## gallium zinc oxide (amorphous, 2 Ga per 1 Zn), Ga atom (with a share of the trapped electrons; neighbours O at 1.84, 1.95 and 2.07 Å; nearest metal Ga at 2.64 Å; 1.54 Å from the defect) at an O vacancy (charge 0; the missing O was bonded to 3 Ga; nearest metals Ga at 1.4 Å, Ga at 1.5 Å, Ga at 2.8 Å, Ga at 3.4 Å and Ga at 3.6 Å)
r2SCAN results
remark: such values missed their lab check; a learned potential made the glass; includes a lasting rearrangement of the glass; the sign means little, as η is near 1
C_Q(⁷¹Ga): 23.6 MHz
electric field gradient asymmetry parameter: 0.95

## amorphous In-Ga-Zn-O (In:Ga:Zn = 1:4:1), Ga atom (bonded to 4 O; to 5 O without the defect; 2.50 Å from the defect) at interstitial H (charge -1; as a hydroxyl; nearest metals Ga at 2.5 Å, Ga at 2.5 Å, Ga at 2.7 Å, Ga at 2.9 Å and Zn at 2.9 Å)
r2SCAN results
remark: such values missed their lab check; a learned potential made the glass; metals trap two of the electrons, and in HSE06 such forms are almost never as stable as charge +1; includes a lasting rearrangement of the glass
C_Q(⁷¹Ga): -21.5 MHz
electric field gradient asymmetry parameter: 0.59

## indium gallium oxide (amorphous, 1 In per 5 Ga), Ga atom (bonded to 4 O; 3.71 Å from the defect) at an O vacancy holding two H (charge +2; as one H on metal and a hydroxyl; the missing O was bonded to 1 In and 2 Ga; nearest metals Ga at 1.8 Å, Ga at 1.9 Å, In at 2.3 Å, Ga at 3.1 Å and Ga at 3.3 Å)
r2SCAN results
remark: such values missed their lab check; a learned potential made the glass
C_Q(⁷¹Ga): 31.9 MHz
electric field gradient asymmetry parameter: 0.51

## gallium zinc oxide (amorphous, 5 Ga per 1 Zn), Ga atom (bonded to 4 O at 1.80 to 1.93 Å), undefected host, quenched structure no. 6
r2SCAN results
remark: such values missed their lab check; a learned potential made the glass
C_Q(⁷¹Ga): -23.6 MHz
electric field gradient asymmetry parameter: 0.68

## gallium zinc oxide (amorphous, 1 Ga per 2 Zn), Ga atom (bonded to 4 O; 2.45 Å from the defect) at an O vacancy holding two H (charge +2; as one H on metal and a hydroxyl; the missing O was bonded to 4 Zn; nearest metals Zn at 1.8 Å, Zn at 1.9 Å, Zn at 2.1 Å, Zn at 2.4 Å and Zn at 3.4 Å)
HSE06 on r²SCAN geometries results
remark: such values missed their lab check; a learned potential made the glass
C_Q(⁷¹Ga): 24.5 MHz

## amorphous In-Ga-Zn-O (In:Ga:Zn = 2:3:1), Ga atom (neighbours O at 1.82, 1.83 and 1.86 Å; H at 1.64 Å; nearest metal Ga at 3.01 Å; 1.64 Å from the defect) at an O vacancy holding two H (charge +2; as one H on metal and a hydroxyl; the missing O was bonded to 1 In and 2 Ga; nearest metals Ga at 1.9 Å, In at 1.9 Å, Ga at 3.1 Å, Ga at 3.2 Å and Ga at 3.6 Å)
r2SCAN results
remark: such values missed their lab check; a learned potential made the glass; includes a lasting rearrangement of the glass
C_Q(⁷¹Ga): 11.8 MHz
electric field gradient asymmetry parameter: 0.23

## amorphous Ga2O3, Ga atom (bonded to 5 O; to 4 O without the defect; 3.64 Å from the defect) at an O vacancy holding one H (charge -1; as H on metal; the missing O was bonded to 3 Ga; nearest metals Ga at 1.4 Å, Ga at 1.5 Å, Ga at 2.6 Å, Ga at 2.8 Å and Ga at 3.4 Å)
LAK on r²SCAN geometries results
remark: such values missed their lab check; a learned potential made the glass; the structure isn't a minimum in HSE06; metals trap two of the electrons
C_Q(⁷¹Ga): 16.4 MHz

## amorphous In-Ga oxide (In:Ga = 1:2), Ga atom (with a share of the trapped electrons; neighbours O at 1.88, 1.92 and 1.93 Å; nearest metal Ga at 2.53 Å; 2.83 Å from the defect) at interstitial H (charge -1; as a hydroxyl; nearest metals Ga at 2.5 Å, Ga at 2.6 Å, In at 2.6 Å, Ga at 2.8 Å and In at 2.8 Å)
LAK on r²SCAN geometries results
remark: such values missed their lab check; a learned potential made the glass; metals trap two of the electrons, and in HSE06 such forms are almost never as stable as charge +1; includes a lasting rearrangement of the glass
C_Q(⁷¹Ga): -16.3 MHz
electric field gradient asymmetry parameter: 0.64

## amorphous In-Ga oxide (In:Ga = 1:1), Ga atom (bonded to 4 O; 3.75 Å from the defect) at an O vacancy holding one H (charge +1; as H on metal; the missing O was bonded to 1 In and 2 Ga; nearest metals Ga at 1.6 Å, In at 2.1 Å, Ga at 2.1 Å, In at 3.5 Å and Ga at 3.7 Å)
LAK on r²SCAN geometries results
remark: such values missed their lab check; a learned potential made the glass; the sign means little, as η is near 1
C_Q(⁷¹Ga): 17.0 MHz

## gallium zinc oxide (amorphous, 1 Ga per 1 Zn), Ga atom (neighbours O at 1.86, 1.89, 1.91, 1.91 and 2.28 Å; nearest metal Zn at 2.99 Å; 2.0 Å from the defect) at an O vacancy (charge +2; the missing O was bonded to 2 Ga and 1 Zn; nearest metals Zn at 1.8 Å, Ga at 2.0 Å, Ga at 2.4 Å, Ga at 3.0 Å and Zn at 3.2 Å)
HSE06 on r²SCAN geometries results
remark: such values missed their lab check; a learned potential made the glass
C_Q(⁷¹Ga): -21.7 MHz
electric field gradient asymmetry parameter: 0.32

## amorphous In-Ga-Zn-O (In:Ga:Zn = 3:2:1), Ga atom (bonded to 4 O; 2.38 Å from the defect) at interstitial H (charge -1; as H on metal; nearest metals Ga at 1.7 Å, Zn at 1.7 Å, Ga at 2.4 Å, In at 2.9 Å and In at 2.9 Å)
r2SCAN results
remark: such values missed their lab check; a learned potential made the glass; usually not the lowest form at this charge
C_Q(⁷¹Ga): 19.4 MHz
electric field gradient asymmetry parameter: 0.30

## amorphous In-Ga-Zn-O (In:Ga:Zn = 1:2:1), Ga atom (bonded to 4 O; 3.50 Å from the defect) at interstitial H (charge -1; as H on metal; nearest metals Ga at 1.6 Å, Ga at 2.7 Å, Ga at 2.9 Å, Zn at 3.2 Å and Zn at 3.4 Å)
r2SCAN results
remark: such values missed their lab check; a learned potential made the glass; usually not the lowest form at this charge
C_Q(⁷¹Ga): 14.9 MHz
electric field gradient asymmetry parameter: 0.53